At the BEEF-vdW level, the (100) surface of V5GaAl2 (I4/mmm) (7.3 Å film) shows a density of electronic states g(E) within roughly 0.2 eV on either side of the Fermi level of 0.936 states/eV per atom.
According to r2SCAN, a (001) slab of TaNb4 (I4/m) (6.5 Å thick layer) has a density of electronic states g(E) within roughly 0.2 eV on either side of the Fermi level of 1.429 states/eV per atom.
According to HSEsol, a (010) slab of NiCuAl (Cmcm) (5.9 Å thick layer) (remark: doubtful) has a density of electronic states g(E) within roughly 0.2 eV on either side of the Fermi level of 0.330 states/eV per atom.
At the r2SCAN level, a (100) slab of ZrFe4Si2 (P42/mnm) (3.4 Å thick layer) shows a density of electronic states g(E) within roughly 0.2 eV on either side of the Fermi level of 0.697 states/eV per atom, a spin polarization around the Fermi energy of -7.25 % and a max. atomic spin moment ms of 2.930 μ_B.
According to PBEsol, the (10-10) surface of MgHf2Pt4Zn (R-3m) (3.9 Å film) has a density of electronic states g(E) within roughly 0.2 eV on either side of the Fermi level of 0.496 states/eV per atom.
According to r2SCAN, a (100) slab of Au3Ag5 (I-4m2) (10.2 Å thick layer) has a density of electronic states g(E) within roughly 0.2 eV on either side of the Fermi level of 0.252 states/eV per atom.
According to HSE06, a (10-10) slab of MgYPd4Sn2 (R-3m) (5.3 Å thick layer) has a density of electronic states g(E) within roughly 0.2 eV on either side of the Fermi level of 0.381 states/eV per atom.
At the BLYP level, a (11-20) slab of K4PdAs2 (R-3m) (8.3 Å thick layer) shows a density of electronic states g(E) within roughly 0.2 eV on either side of the Fermi level of 0.881 states/eV per atom.